{"formula": "α-cristobalite SiO2(101) with 4.9 single silanols per nm²", "case": "etch step (*CH2)SiF3 + HF(g) + H2O(g) → *CH3 + H2O(g) + SiF4(g) (HF breaking the last Si-C back bond, with H2O as the proton's relay), 1.63 nm² cell", "xc": "transition-state theory on HSE06-D3(BJ)//r2SCAN+rVV10", "remark": "r2SCAN+rVV10 missed its lab check on barriers", "common logarithm of the rate coefficient in s⁻¹ for crossing the barrier from the adsorbed state at 25 °C": -19.3, "common logarithm of the rate coefficient in s⁻¹ for crossing the barrier from the adsorbed state at 250 °C": -5.7, "common logarithm of the rate coefficient in s⁻¹ for crossing the barrier from the adsorbed state at 600 °C": 1.6}